{"formula": "Cl-covered α-cristobalite SiO2(101) (Cl coverage 4.9 nm⁻²)", "case": "reaction Ru(tmm)(CO)3 → Ru(tmm)(CO)2* + CO (Ru(tmm)(CO)3 = tricarbonyl(trimethylenemethane)ruthenium), 1.63 nm² of surface per supercell", "xc": "r²SCAN+rVV10", "remark": "this method missed its lab check on barriers", "activation energy from the adsorbed state [eV]": 1.87, "saddle-point energy relative to the isolated reactants [eV]": 1.39}
{"formula": "Si(100)-(2×1) slab fully H-capped at the dimers, one H per dimer atom", "case": "etch step (*Si)2(*SiH)SiH + HCl(g) → (*Si)2SiHCl + *SiH2 (HCl breaking the Si-Si dimer bond), periodic surface cell, 1.18 nm² in area", "xc": "ωB97M-V//r²SCAN+rVV10 with a CCSD(T) cluster correction", "remark": "r2SCAN+rVV10 missed its lab check on barriers", "activation barrier relative to the adsorbed state [eV]": 1.58, "ΔETS (relative to the separated reactants) [eV]": 1.44, "reverse reaction barrier [eV]": 2.38, "overall barrier (largest rise from any state to a later one) [eV]": 1.58}